When Al<sub>4</sub>CoIr<sub>2</sub> (P4/mmm, No. 123) is calculated with r²SCAN, the volume is 14.4 Å³/atom.
We ran PET-OMAD-S (machine-learned potential) on Ga<sub>10</sub>NiLa<sub>2</sub> (I4/mmm, No. 139) (under biaxial strain of +2% in the (100) plane) and found that its volume is 18.9 Å³/atom.
We ran r²SCAN on Sn<sub>2</sub>Pb<sub>7</sub> (P-31m, No. 162) and found that its volume is 30.4 Å³/atom.
When Zn<sub>2</sub>Be<sub>4</sub>Se<sub>5</sub>Te (P3m1, No. 156) is calculated with PBEsol, the volume is 19.6 Å³/atom.